Calculated properties

PBEsol run on body-centered cubic Ta (311) surface, 4.5 Å film finished: surface formation energy = 2.99 J/m^2 [observed: Ta (Im-3m): mean surface energy = 2.5 J/m² (solid at melting point)]
HISS run on Ge2 La2 O1 Y2 (100) surface [I4/mmm], 6.8 Å film (remark: doubtful: it includes the strain energy of another functional's geometry) finished: surface formation energy = 1.14 J/m^2
PET-OMat-S (machine-learned potential) run on Ca2 Rh1 (101) surface [I4/mcm], 6.9 Å film finished: surface formation energy = 0.61 J/m^2
r²SCAN+rVV10 run on MgSc2Fe [P4/mmm], (110) surface, 8.8 Å film (remark: doubtful: the cells may be in different spin or electronic states, so their differences needn't come from the stated change) finished: surface formation energy = 1.74 J/m^2
PBEsol run on Au8Cu [I4/mmm], (001) surface, 5.9 Å film finished: surface formation energy = 1.29 J/m^2
r2SCAN run on PbSnS2 [Pmmn], (010) surface, 5.8 Å film (remark: doubtful: it includes the strain energy of another functional's geometry) finished: surface formation energy = 0.05 J/m^2
Stillinger-Weber (force field) run on Cd1 Hg2 S3 (010) surface [Cc], 18.6 Å film finished: surface formation energy = 0.79 J/m^2
r2SCAN run on S5 Sc6 (110) surface [C2/m], 15.5 Å film finished: surface formation energy = 1.22 J/m^2
HSE06 run on Ac1 N4 V1 Zn2 (100) surface [I-42m], 13.4 Å film finished: surface formation energy = 1.35 J/m^2
LDA run on In2 N2 Sr1 (11-20) surface [P63/mmc], 3.5 Å film (remark: doubtful: it includes the strain energy of another functional's geometry) finished: surface formation energy = 0.97 J/m^2
r2SCAN run on Fe8Co2Si [C2/m], (100) surface, 13.7 Å film (remark: doubtful: it includes the strain energy of another functional's geometry) finished: surface formation energy = 2.82 J/m^2
MACE-MPA-0 (machine-learned potential) run on Cr1 N5 Nb2 Ta2 (110) surface [I4mm], 6.5 Å film (remark: not the ground state; doubtful: the cell's symmetry or starting geometry may have kept it from a lower structure) finished: surface formation energy = 1.30 J/m^2
SevenNet-0 (machine-learned potential) run on LaY2ScO6 [Cm], (010) surface, 7.4 Å film finished: surface formation energy = 0.91 J/m^2
LDA run on Ge2 N1 Sc2 Y2 (100) surface [I4/mmm], 4.3 Å film (remark: doubtful: it includes the strain energy of another functional's geometry) finished: surface formation energy = 1.56 J/m^2
PBEsol+D3(BJ) run on Ca2 F1 P1 (100) surface [Pmmn], 9.6 Å film (remark: doubtful: it includes the strain energy of another functional's geometry) finished: surface formation energy = 1.45 J/m^2
HISS run on Hf4 Mn1 Rh3 (110) surface [P4/mmm], 11.4 Å film (remark: doubtful: it includes the strain energy of another functional's geometry) finished: surface formation energy = 1.90 J/m^2
HSE06 run on ordered Cd0.8Zn0.2Se0.2Te0.8 (100) surface [I-4m2], 4.5 Å film finished: surface formation energy = 0.20 J/m^2
r2SCAN run on Hf2TaNbGe2 [Immm], (001) surface, 14.7 Å film finished: surface formation energy = 1.88 J/m^2
vdW-DF-cx run on Lu1 Nb1 O4 (001) surface [C2/m], 13.5 Å film (remark: doubtful: it includes the strain energy of another functional's geometry) finished: surface formation energy = 1.23 J/m^2
HSE06 run on Co5 Mn3 Ni2 (110) surface [P4/mmm], 3.4 Å film (remark: not the ground state; doubtful: it includes the strain energy of another functional's geometry) finished: surface formation energy = 1.10 J/m^2
r2SCAN run on Ag1 In1 Mg1 Se3 (010) surface [Cm], 8.5 Å film finished: surface formation energy = 0.38 J/m^2
optB88-vdW run on C2 Mn2 Sr1 (100) surface [I4/mmm], 5.3 Å film (remark: doubtful: it includes the strain energy of another functional's geometry) finished: surface formation energy = 2.00 J/m^2
r²SCAN+SOC run on Ag2 Al1 (001) surface [C2/c], 4.6 Å film (remark: doubtful: it includes the strain energy of another functional's geometry) finished: surface formation energy = 0.87 J/m^2
MACE-MPA-0 (machine-learned potential) run on Ga2 Mn1 O8 W1 (100) surface [Cmmm], 9.5 Å film finished: surface formation energy = 1.36 J/m^2